DFT results

SrRh6Bi4 (P-6m2) was studied in DFT (r2SCAN), where its mean imaginary part of the interband dielectric function from 800 to 2500 nm equals 31.
Within DFT (r2SCAN), Ru2AuGa3 (P4/mmm) is found to have a mean imaginary part of the interband dielectric function from 800 to 2500 nm of 22.
Within DFT (r2SCAN), Hf4AuAlC2 (P-6m2) is found to have a mean imaginary part of the interband dielectric function from 800 to 2500 nm of 26.
Li3Au (Fm-3m) was studied in DFT (r2SCAN), where its mean imaginary part of the interband dielectric function from 800 to 2500 nm equals 37.
Pd2Au3In (Fddd) was studied in DFT (r2SCAN), where its mean imaginary part of the interband dielectric function from 800 to 2500 nm equals 17.
Within DFT (r2SCAN), La2Rh2Pd (Immm) is found to have a mean imaginary part of the interband dielectric function from 800 to 2500 nm of 34.
La2AgGa3 (P3m1) was studied in DFT (r2SCAN), where its mean imaginary part of the interband dielectric function from 800 to 2500 nm equals 36.
Within DFT (r2SCAN), Sc3MoAl8 (R3m) is found to have a mean imaginary part of the interband dielectric function from 800 to 2500 nm of 43.
Within DFT (r2SCAN), MgAu3Zn2 (Cmmm) is found to have a mean imaginary part of the interband dielectric function from 800 to 2500 nm of 32.
Within DFT (r2SCAN), NiPS (P21/c) is found to have a mean imaginary part of the interband dielectric function from 800 to 2500 nm of 18.
MnFe2Co (I4/mmm) was studied in DFT (r2SCAN), where its mean imaginary part of the interband dielectric function from 800 to 2500 nm equals 25.
TbAgSn (P63mc) was studied in DFT (r2SCAN), where its mean imaginary part of the interband dielectric function from 800 to 2500 nm equals 12.
Within DFT (r2SCAN), Zr5Rh6Zn (Immm) is found to have a mean imaginary part of the interband dielectric function from 800 to 2500 nm of 33.
Within DFT (r2SCAN), Y3WB7 (Cmcm) is found to have a mean imaginary part of the interband dielectric function from 800 to 2500 nm of 24.
Within DFT (r2SCAN), BaMn2C2 (I4/mmm) is found to have a mean imaginary part of the interband dielectric function from 800 to 2500 nm of 10.
Sc2C (P63/mmc) was studied in DFT (r2SCAN), where its mean imaginary part of the interband dielectric function from 800 to 2500 nm equals 11.